At the PBEsol on rescaled r2SCAN geometries level, a free-standing 0.68 nm thick (110) film of MoSi2 (I4/mmm) (3 atomic layers, with 5.6 Cl atoms/nm² adsorbed in an ordered layer on the top face) (remark: not checked against measurements) shows an adsorption energy per Cl atom relative to ½ Cl$_{2}$ (negative = bound, no ZPE) of -1.93 eV.
At the DFT-r2SCAN level, a substrate-free layer, 1.07 nm thick, parallel to the (0001) plane of elemental ruthenium (Ru) (P6$_{3}$/mmc, #194) (5 atomic layers, with 7.9 Cl atoms/nm² adsorbed in an ordered layer on the top face) (remark: not checked against measurements; the adsorbed atoms are so close that they probably repel and overlap) shows an adsorption energy per Cl atom relative to ½ Cl$_{2}$ (negative = bound, no ZPE) of -1.79 eV.
According to RPBE on rescaled r2SCAN geometries, a substrate-free layer, 1.1 nm thick, parallel to the (100) plane of molybdenum (Mo) (Im$\bar{3}$m, #229) (7 atomic layers, with 10.1 Cl atoms/nm² adsorbed in an ordered layer on the top face) (remark: not checked against measurements; the adsorbed atoms are so close that they probably repel and overlap) has an adsorption energy per Cl atom relative to ½ Cl$_{2}$ (negative = bound, no ZPE) of -2.36 eV.
According to PBEsol on rescaled r2SCAN geometries, a substrate-free layer, 0.71 nm thick, parallel to the (100) plane of cobalt disilicide (CoSi$_{2}$) (Fm$\bar{3}$m, #225) (5 atomic layers, both faces Si-terminated, with 7.1 Cl atoms/nm² adsorbed in an ordered layer on the top face) (remark: not checked against measurements) has an adsorption energy per Cl atom relative to ½ Cl$_{2}$ (negative = bound, no ZPE) of -2.04 eV.
According to DFT-r2SCAN, a substrate-free layer, 0.75 nm thick, parallel to the (100) plane of ruthenium monoaluminide (RuAl) (Pm$\bar{3}$m, #221) (5 atomic layers, both faces Al-terminated, with 5.6 Cl atoms/nm² adsorbed in an ordered layer on the top face) (remark: not checked against measurements) has an adsorption energy per Cl atom relative to ½ Cl$_{2}$ (negative = bound, no ZPE) of -2.62 eV.